At the transition-state theory on r2SCAN+rVV10 level, the reaction BuSH → SBu* + H* (by S-H scission; BuSH = butanethiol) on clean (010) surface of orthorhombic NiSi (Pnma, b < a and b < c) (1.13 nm² supercell, gas pressure 10 Pa) (remark: this method missed its lab check on sticking probabilities; assumes that the H is carried off; the slab has a lower form) shows a log10 of the net rate per site in s⁻¹ at 150 °C, ignoring competing reactions of 4.4, a log10 of the net rate per site in s⁻¹ at 250 °C, ignoring competing reactions of 4.4, a log10 of the net rate per site in s⁻¹ at 350 °C, ignoring competing reactions of 4.3 and a log10 of the net rate per site in s⁻¹ at 450 °C, ignoring competing reactions of 4.3.